Simulation summary

compound & space group & system & theory & result \\
\hline
orthorhombic CoAsS & Pmn21, #31 & - & DFT-r2SCAN & modulus of elasticity in shear 110 GPa; modulus of elasticity in tension 262 GPa \\
La6AgIn3Te14 & P3 & - & DFT-HSE06 & computed minimum direct band gap 0.95 eV \\
cubic Zn4P6N12S & I-43m, #217 & - & DFT-r2SCAN & modulus of elasticity in shear 87 GPa; modulus of elasticity in tension 223 GPa \\
LiTiZn2 & Fm-3m & (211) surface & DFT-PBEsol & γ_surf 1.68 J/m^2 \\